{"compound": "Pt3Cu4Pb", "space_group": "#2", "method": "r2SCAN", "cell parameter a [Å]": 3.956, "unit-cell edge length b [Å]": 4.679, "c-axis lattice parameter [Å]": 7.260, "D_calc [g/cm^3]": 14.92, "average distance from each atom to its closest neighbor [Å]": 2.629, "average nearest-neighbor distance around Pb (CN = 12) [Å]": 2.798}
{"compound": "AuCu3", "space_group": "#194", "system": "neutral Cu_Au, 24-atom cell", "method": "PBEsol+D3(BJ)", "remark": "doubtful", "density of electronic states g(E) within roughly 0.4 eV on either side of the Fermi level [states/eV per atom]": 0.332}